DFT results

compound & symmetry & functional & remark & alloy formation enthalpy from the P21/c parent compounds PdSnSe4 and PdSnTe4 [meV atom⁻¹] \\
\hline
Pd2Sn2Te7Se & #1 & MS-B86bl & doubtful: it includes the strain energy of another functional's geometry & 1.929 \\